DFT results

Q: What does r2SCAN meta-GGA give for Ba4Ni (#221)?
A: The minimum Ba–Ni interatomic distance is 3.17 Å and the dNN(Ba–Ba) is 4.48 Å.

Q: What does r2SCAN meta-GGA give for Cs2PuO4 (#139)?
A: The minimum Pu–O interatomic distance is 1.87 Å and the minimum Cs–O interatomic distance is 3.13 Å.

Q: What does r2SCAN meta-GGA give for Yb(SeO3)F (ytterbium selenite fluoride) (#14)?
A: The minimum Se–O interatomic distance is 1.68 Å and the minimum Yb–F interatomic distance is 2.17 Å.

Q: What does r2SCAN meta-GGA give for NiTe (nickel(II) telluride) (#160)?
A: The minimum Ni–Te interatomic distance is 2.55 Å.